With r2SCAN meta-GGA, we obtain for tetragonal Al2AsN in P4/mmm (-1.5% [100] uniaxial strain) a density of states within about 0.2 eV of the Fermi energy of 0.111 states/eV per atom, a strain-induced change in total energy of 2.196 meV per atom and a uniaxial stress (tension positive) of -3.483 GPa.
With rev-vdW-DF2, we obtain for zincblende GaSb in F-43m (-3% [111] uniaxial strain) a lowest zone-center optical phonon frequency (negative if imaginary) of 208.4 cm^-1.
With SevenNet-l3i5 (machine-learned potential), we obtain for rhombohedral GaAlO3 in R3c (remark: without LO-TO splitting) a top zone-centre optical mode of 684 cm^-1.
Calculations on monoclinic ZrSnAs2I2 in P2/m (+3% (100) biaxial strain, out-of-plane dimension fixed) with PBE+D3(BJ) (remark: doubtful) yield a strain-induced change in total energy of 8.535 meV per atom.